Computed values

[MACE-MPA-0 (machine-learned potential)] tetragonal CuGaAl (space group P4/nmm, #129): Debye temperature from elastic constants = 340.3 K
[GW (G₀W₀@r2SCAN)] GeTiO4 (space group Cc), +2% biaxial strain in the (100) plane (remark: doubtful: the cells may differ in a second way, such as a distortion that only some of them made, so their differences needn't come from the stated change): theoretical band-gap energy = 7.0 eV
[r²SCAN] hexagonal MgRh5 (space group P-62m, #189), +1% biaxial strain in the (0001) plane: a = 4.765 Å, unit-cell parameter c = 4.350 Å, mass density = 10.46 g/cm^3, mean distance to the closest neighbouring atom = 2.686 Å, distance from rhodium to the closest atom in its first coordination shell = 2.679 Å, longest center-to-vertex distance in the Rh coordination polyhedron = 2.836 Å
[HSE03] orthorhombic TiIr5 (space group Cmmm, #65): atomic volume = 14 Å^3/atom